DFT results

compound & space group & case & functional & remark & result \\
\hline
hexagonal Pd2Ge & P-62m & Al substituting for Pd (4-fold site), 16.7% Al & HSE & - & N(E) within ~0.4 eV of E_F 0.347 states/eV per atom \\
TaSi2 & P3112 & As substituting for Si, 1 in 18 & r²SCAN & - & N(E) within ~0.4 eV of E_F 0.282 states/eV per atom \\
ScRhAu2 & I4/mmm & (100) surface, 5.8 Å film & DFT-LDA & doubtful & N(E) within ~0.2 eV of E_F 0.853 states/eV per atom \\
OsRuTe4 (110) surface & P2/m, no. 10 & film thickness 12.8 Å & HSE & - & electron affinity (EA) 3.90 eV \\
MnCrVGe & F-43m, no. 216 & - & r²SCAN & doubtful & N(E) within ~0.2 eV of E_F 0.516 states/eV per atom; mean carrier speed at the Fermi energy 2.593 10⁵ m/s; spin polarization around the Fermi energy -99.82 %; largest on-site spin moment 1.802 Bohr magnetons \\
Al3Au2Y3 & P-62m, no. 189 & - & revTPSS & - & E_f -0.59 eV atom⁻¹ \\
Al5P4Sb & I-4, no. 82 & Al(Sb)^{0} defect, cell size N_atoms = 40 & rMS-RPBEl & - & theoretical E_LUMO − E_HOMO 0.447 eV \\
Ga7AlP3As5 & Cm & S substituting for P (site 3 of 3), 1 in 6 & AM05 & doubtful: it includes the strain energy of another functional's geometry & ΔE_sub 0.39 eV \\
AlInBP3 (010) surface & Imm2, no. 44 & film thickness 5.5 Å & SevenNet-l3i5+D3(BJ) (machine-learned potential) & - & specific surface energy 1.03 J m-2 \\
Pt3Al & Pm-3m & (311) surface, 4.7 Å film & r2SCAN+rVV10 & - & N(E) within ~0.2 eV of E_F 0.572 states/eV per atom \\
RuRb2I6 & Fm-3m, no. 225 & - & HSE & doubtful: the run may have ended in a false, metastable or unconverged electronic or spin state & hole effective mass (harmonic mean over directions) 0.705 m_e \\
CoLaN3 (100) surface & P-1, no. 2 & film thickness 16.2 Å & BLYP & doubtful: it includes the strain energy of another functional's geometry & specific surface energy 0.52 J m-2 \\
CsKPdH4 & I-4m2 & (100) surface, 15.2 Å film & r2SCAN+D3(BJ)-ATM & - & ionization potential (IP) 4.50 eV \\
Al2Pd4YLa & P-6m2, no. 187 & Pd(i)^{0} defect, 32-atom cell, chemical potentials of the pure elements & r²SCAN & - & ΔE_f -0.50 eV \\
Ca2SF2 & P-3m1, no. 164 & - & HSE & - & theoretical band-gap energy 4.78 eV \\
B5PAs2Sb2 (010) surface & Imm2, no. 44 & film thickness 6.9 Å & HSE & - & theoretical band-gap energy 0.81 eV \\
Sn2PdAg3Zr2 & Pn-3m, no. 224 & - & SCAN & - & N(E) within ~0.4 eV of E_F 0.431 states/eV per atom \\
InZn2AgSr & C2, no. 5 & Au(Ag) defect, site fraction 1/5 & r2SCAN+SOC & doubtful: it includes the strain energy of another functional's geometry & ΔE_sub -0.94 eV \\
CaAg2Ga2 & P4/nmm & (100) surface, 6.4 Å film & WC & - & workfunction 3.47 eV \\
ZnPd2V & P4/mmm, no. 123 & - & GGA-PBEsol & - & elastic constant C13 151.6 GPa; elastic constant C33 260.6 GPa; elastic constant C44 109.1 GPa; Poisson's ratio (Hill) 0.304; longitudinal wave speed c_L in a polycrystal 5.547 km s⁻¹; aggregate shear-wave velocity V_S 2.946 km s⁻¹ \\
In4Ag3CuTe8 & R3m, no. 160 & - & HSE & - & N(E) within ~0.4 eV of E_F 0.073 states/eV per atom \\
Ca3InGa & Cmcm & (001) surface, 10.5 Å film & HSEsol & doubtful: it includes the strain energy of another functional's geometry & specific surface energy 0.68 J m-2 \\
NiAg2Al5 & R3m & - & HSE & - & theoretical band-gap energy 0.00 eV \\
Pt4ScCa2Si3 & C222, no. 21 & V(Si)^{0} defect (8-fold site), 30-atom cell, chemical potentials of the pure elements & PET-OMat-S (machine-learned potential) & - & ΔE_f 1.77 eV \\